DFT results

At the r²SCAN level, Ir_i in amorphous GeSe2 (charge -1, mean over cells' lowest sites) (remark: this method missed its lab check; a learned potential made the glass; the guest binds to a flaw of the glass in some cells) shows a distance between Ir and the closest atom of 2.37 Å.

According to r²SCAN, an extra Ir atom in amorphous SiO2 of low density (charge +2, mean over cells' lowest sites) (remark: this method missed its lab check; the glass is a bond-switching model) has a distance between Ir and the closest atom of 2.02 Å.